Simulation summary

* IrSi [Pnma, #62], Cl bound to the Ir vacancy, Cl with 4 Si and 1 Ir neighbors: RPBE on rescaled r²SCAN geometries (remark: not checked against measurements; the small cell strains the interstitial, raising its energy) binding energy of interstitial Cl to the vacancy (positive if they attract, without zero-point energy) 3.21 eV, binding energy of interstitial Cl to the vacancy (positive if they attract, with zero-point energy from r2SCAN) 3.22 eV
* Ti [P63/mmc], Cl trapped at a vacancy, Cl next to 5 Ti: DFT-r2SCAN (remark: not checked against measurements) binding energy of interstitial Cl to the vacancy (positive if they attract, without zero-point energy) 1.13 eV, binding energy of interstitial Cl to the vacancy (positive if they attract, with zero-point energy) 1.14 eV
* MoP [P-6m2, #187], Cl bound to the Mo vacancy, Cl with 2 Mo and 6 P neighbors: DFT-r2SCAN (remark: not checked against measurements) binding energy of interstitial Cl to the vacancy (positive if they attract, without zero-point energy) 3.61 eV, binding energy of interstitial Cl to the vacancy (positive if they attract, with zero-point energy) 3.63 eV
* AlV$_{2}$C [P6$_{3}$/mmc, #194], Cl bound to the V vacancy, 3-fold V-coordinated Cl, one Al atom transferred from the Al to the V sublattice: DFT-r2SCAN (remark: not checked against measurements) binding energy of interstitial Cl to the vacancy (positive if they attract, without zero-point energy) 3.54 eV, binding energy of interstitial Cl to the vacancy (positive if they attract, with zero-point energy) 3.55 eV
* MoSi$_{2}$ [I4/mmm, #139], Cl bound to the Mo vacancy, Cl coordinated by 5 Si: r²SCAN+rVV10 on rescaled r²SCAN geometries (remark: not checked against measurements) binding energy of interstitial Cl to the vacancy (positive if they attract, without zero-point energy) 5.92 eV, binding energy of interstitial Cl to the vacancy (positive if they attract, with zero-point energy from r2SCAN) 5.93 eV
* AlTi$_{2}$C [P6$_{3}$/mmc, #194], Cl bound to the Al vacancy, Cl with 6 Ti and 6 Al neighbors: DFT-r2SCAN (remark: not checked against measurements) binding energy of interstitial Cl to the vacancy (positive if they attract, without zero-point energy) 3.65 eV, binding energy of interstitial Cl to the vacancy (positive if they attract, with zero-point energy) 3.67 eV
* TaSi2 [P6222], Cl trapped at a vacancy of Ta, Cl next to 5 Si and 1 Ta: r²SCAN+rVV10 on rescaled r²SCAN geometries (remark: not checked against measurements) binding energy of interstitial Cl to the vacancy (positive if they attract, without zero-point energy) 4.24 eV, binding energy of interstitial Cl to the vacancy (positive if they attract, with zero-point energy from r2SCAN) 4.24 eV